DFT results

DFT (r2SCAN) gives hexagonal cadmium selenide (-2.25% uniaxial strain along [11-20], other dimensions held) a calculated band-gap energy of 1.07 eV. Experiment gives unstrained CdSe (P63mc) a band gap of 1.7 eV (300 K).